Simulation summary

1. Zr2HfCN2(10-10) slab in No. 164, slab thickness = 11.2 Å: GGA-PBE work function 3.5 eV
2. AuPd(11-20) slab in No. 166, slab thickness = 9.8 Å: rSCAN work function 5.1 eV
3. NbTa2Si6(001) slab in No. 21, slab thickness = 6.6 Å: GGA-PBEsol work function 4.3 eV
4. Ra in Im-3m, (110) surface, 10.7 Å film: r²SCAN work function 2.3 eV
5. CoRh(001) slab in No. 12, slab thickness = 3.9 Å: r²SCAN work function 4.7 eV
6. ordered NiGe0.5Si0.5, (100) surface slab, ~9 Å thick, outermost Ge replaced by Sn: GGA-PBE work function 4.3 eV
7. TlNa, (001) surface slab, ~8 Å thick, outermost Na replaced by Rb: revPBE+D3(BJ) work function 1.8 eV
8. Co, (0001) surface slab, ~14 Å thick, outermost Co replaced by Ag: GGA-PBE work function 4.7 eV
9. IrRu(11-20) slab in No. 166, slab thickness = 6.8 Å: revPBE work function 4.3 eV
10. Ta3MoCo2 in Fmm2, (110) surface, 4.2 Å film: GGA-PBEsol work function 4.2 eV
11. Hf5C2N3(100) slab in No. 166, slab thickness = 8.3 Å: GGA-PBEsol work function 4.5 eV
12. ordered W0.5Mo0.5O2(010) slab in No. 65, slab thickness = 14.0 Å: r²SCAN work function 5.3 eV
13. VBiN2F2(010) slab in No. 65, slab thickness = 15.1 Å: GGA-PBE work function 4.9 eV
14. WP2(010) slab in No. 36, slab thickness = 22.4 Å: RPBE work function 4.9 eV
15. ordered Zr0.2Ti0.8N(001) slab in No. 87, slab thickness = 4.3 Å: GGA-PBEsol work function 2.6 eV
16. RhIr3(010) slab in No. 12, slab thickness = 6.8 Å: GGA-PBEsol work function 4.8 eV